formula	space group	system	theory	remark	result
(10-10)-oriented MgAu4CuAl2 surface	R-3m	6.4 Å thin film	HSE12	doubtful: the cells may differ in a second way, such as a distortion that only some of them made, so their differences needn't come from the stated change	DOS near EF (about ±0.2 eV) 0.234 states/eV per atom
(10-10)-oriented MgHf2Ni4Al surface	P-3m1	10.7 Å thin film	DFT-HSE06	-	theoretical bandgap energy 0.0 eV
RuCu3S4	I-42m	neutral Cu-on-Ru antisite defect (Cu(Ru)), 32-atom cell, μi = μi(pure element)	DFT-r2SCAN	-	formation enthalpy 0.5 eV
Mg3La3PdAu2	P-62m	-	HISS	-	theoretical bandgap energy 0.0 eV
Rb3AuI2	I4/mmm	neutral vacancy on the Rb sublattice (V(Rb)) (next to 4 Au and 2 I), 30-atom simulation cell	PBEsol+D3(BJ)	-	total magnetic moment per cell 1 μ_B; max. atomic spin moment ms 0.199 μ_B
V2Ir3Zn	P4/mmm	Al substituting for Zn, 1 in 4	MS0	doubtful: it includes the strain energy of another functional's geometry	substitution energy -1.5 eV
V3Mn4Si	R-3m	Sn substituting for Si, 1 in 4	DFT-PBEsol	-	substitution energy 2.4 eV
Yb3InC	Pm-3m	-	DFT-r2SCAN	doubtful	DOS near EF (about ±0.4 eV) 5.313 states/eV per atom
Ag6InSb	P4/mmm	-	HISS	-	DOS near EF (about ±0.4 eV) 0.220 states/eV per atom
ZrMo3S7Cl	P1	distant dopant pair	HSEsol	-	DOS near EF (about ±0.4 eV) 0.211 states/eV per atom
RuIrCu3Al5	Cm	-	optPBE-vdW	doubtful: it includes the strain energy of another functional's geometry	formation energy -0.4 eV atom⁻¹
(10-10)-oriented Nb3V3Pt2 surface	R32	6.1 Å thin film	vdW-DF	-	theoretical bandgap energy 0.0 eV